{"formula": "wurtzite GaN", "sg": "P6₃mc", "case": "complex of a Li-for-Ga substitution and a H interstitial, charge 0, spin 1/2, about Cs symmetry, nucleus: Ga with 4 N at 1.93 to 1.98 Å and 1 Li at 2.69 Å, 1.98 Å from the atom with the most spin", "xc": "r2SCAN on HSE06 geometries", "remark": "the isotropic part lacks core polarization; in a test radical the isotropic part was over 25% off the all-electron value", "isotropic ⁶⁹Ga hyperfine coupling a [MHz]": -93.3, "axial ⁶⁹Ga hyperfine coupling b (A∥ = a + 2b) [MHz]": 1.59}
{"formula": "AlSb", "sg": "F-43m", "case": "La on Al's site, neutral, La relaxed off the site, like an interstitial beside a vacancy, 1e20 defects/cm³", "xc": "PBEsol (partly with r2SCAN force constants) + T-matrix and Boltzmann transport", "remark": "the same calculation in r2SCAN missed its lab check", "mean phonon-defect scattering rate from the mass change alone (0.5 THz) [ns⁻¹]": 0.080, "mean phonon-defect scattering rate from the mass change alone (1 THz) [ns⁻¹]": 3.0, "mean phonon-defect scattering rate from the mass change alone (1.5 THz) [ns⁻¹]": 51, "mean phonon-defect scattering rate from the mass change alone (2 THz) [ns⁻¹]": 22, "mean phonon-defect scattering rate from the mass change alone (3 THz) [ns⁻¹]": 6.2}
{"formula": "amorphous In-Ga-Zn oxide (In:Ga:Zn = 2:1:3)", "case": "O atom (neighbours Zn at 2.01 Å (which has 4 O), Zn at 2.09 Å (5 O), In at 2.16 Å (6 O), In at 2.30 Å (6 O)), defect-free, quenched sample 1, 1 eV broadening, energy scale calibrated to ZnO's measured peak", "xc": "r2SCAN with a full core hole", "remark": "such values missed their lab check; a learned potential made the glass", "onset of the O K-edge absorption (where the cross-section reaches 0.25 Mb) [eV]": 531.81, "centroid of the O K-edge absorption (over 528 to 548 eV) [eV]": 537.91, "peak energy of the O K-edge absorption (1st of 2 peaks) [eV]": 534.0, "peak energy of the O K-edge absorption (2nd of 2 peaks) [eV]": 537.6}
{"formula": "Sn substituting for Al at the Σ5 (310)[001] symmetric tilt grain boundary in θ-CuAl2", "case": "solute coverage of 1.1 nm⁻²", "xc": "r²SCAN", "remark": "may include another fault beside the boundary", "shortest Sn-Al distance [Å]": 2.79, "shortest Sn-Cu distance [Å]": 2.89, "Bader charge of the Sn solute [e]": -0.42, "expansion normal to the boundary, relative to the clean one [Å]": 0.05}
{"formula": "Sc-doped orthorhombic Pbcn HfO₂ with 6.25% of cation sites doped and charge-compensating O vacancies on 1.56% of O sites", "case": "0% biaxial strain relative to the polar phase's (001) plane, lowest-energy orientation for this phase, one Hf₃₀Sc₂O₆₃ SQS cell", "xc": "r2SCAN+rVV10", "effective coordination number of Sc": 5.4, "mean bond length of Sc [Å]": 2.090, "effective coordination number of Hf": 5.8, "mean bond length of Hf [Å]": 2.087, "effective coordination number of O": 2.9, "mean bond length of O [Å]": 2.089}
{"formula": "amorphous phase of In-Ga-Zn-O with 3:2:1 cation stoichiometry", "case": "O atom (bonded to 2 In, 1 Ga and 1 Zn; to 1 In, 2 Ga and 1 Zn without the defect; 2.05 Å from the defect) at an O vacancy with one H 6.8 Å away (charge +1; as H on metal; the missing O was bonded to 2 In, 1 Ga and 1 Zn; the metals nearest to the vacant site are Zn at 1.9 Å, In at 1.9 Å, Ga at 2.3 Å, In at 2.5 Å and In at 3.4 Å)", "xc": "LAK on r2SCAN geometries", "remark": "such values missed their lab check; a learned potential made the glass; includes a lasting rearrangement of the glass", "quadrupole coupling C_Q of ¹⁷O [MHz]": -1.70}
{"formula": "trigonal W₂C", "sg": "P-31m", "case": "Os interstitial", "xc": "PBEsol on r2SCAN geometries", "remark": "not checked against measurements", "solution energy (against bulk Os) [eV]": 6.11}
{"formula": "HfZrO4", "sg": "Pc", "case": "Ti on Hf's site next to interstitial H, polar orthorhombic phase, Hf and Zr in alternate (001) planes, charge 0, spin 1/2, about C1 symmetry, nucleus: Zr with 7 O at 2.04 to 2.26 Å, 3.33 Å from the atom with the most spin", "xc": "DD-PBE0 on HSE06 geometries", "remark": "hardly checked against measurements for such a metal; the isotropic part is numerically unsure by about 3 MHz; the isotropic part lacks core polarization", "isotropic ⁹¹Zr hyperfine coupling a [MHz]": -4.63}
{"formula": "H_i near the Al₂O₃/Al₀.₂₅Ga₀.₇₅N(0001) interface", "case": "5.0 Å into the Al0.25Ga0.75N from interface 2, the N face, (000-1), of Al0.25Ga0.75N against Al2O3, bonded to 1 N at charge +1, bonded to 1 Al + 2 Ga at charge -1", "xc": "HSE06", "remark": "one site in one model; one charge is only metastable; this method missed its lab check", "transition level above valence band of Al0.25Ga0.75N (+1/0) [eV]": 3.90, "transition level below conduction band of Al0.25Ga0.75N (+1/0) [eV]": -0.19, "transition level above valence band of amorphous Al2O3 (+1/0) [eV]": 4.95, "transition level below conduction band of amorphous Al2O3 (+1/0) [eV]": 0.49}
{"formula": "interstitial H₂ in an amorphous In–Ga–Zn oxide with atomic ratio In:Ga:Zn = 1:4:1", "case": "averaged over sites bordering voids", "xc": "HSE06 + transition-state theory with r2SCAN prefactors", "remark": "a learned potential made the glass; not checked against measurements", "log10 of the lowest-barrier hop's rate per second (charge 0, H2 moves to another place, at 100 °C)": -2.5, "log10 of the lowest-barrier hop's rate per second (charge 0, H2 moves to another place, at 250 °C)": 1.8, "log10 of the lowest-barrier hop's rate per second (charge 0, H2 moves to another place, at 400 °C)": 4.2}
{"formula": "bixbyite In₂O₃", "case": "Br-for-O substitution, total magnetization (μB): 1 for q = +2, 0 for q = +1", "xc": "HISS", "remark": "the host also self-traps holes; such barriers missed their lab check, and real ones can be far lower", "classical capture barrier from the configuration-coordinate curves (hole capture at charge +1) [eV]": 0.05, "Marcus capture barrier (hole capture at charge +1) [eV]": 0.05}
{"formula": "a-GaZnO (Ga:Zn = 1:1)", "case": "H atom (neighbours Zn at 1.62 Å (which has 3 O), Ga at 1.70 Å (3 O); nearest O at 2.49 and 2.58 Å; H at 2.08 Å) at an O vacancy holding two H (charge 0; as two H on metals; the missing O was bonded to 2 Ga and 1 Zn; nearest metals Ga at 1.7 Å, Ga at 2.0 Å, Zn at 2.4 Å, Zn at 3.0 Å and Zn at 3.3 Å)", "xc": "HSE06 on r2SCAN geometries", "remark": "such values missed their lab check, which had only other elements; a learned potential made the glass", "quadrupole coupling C_Q of ²H [MHz]": 0.089, "field-gradient asymmetry η": 0.21}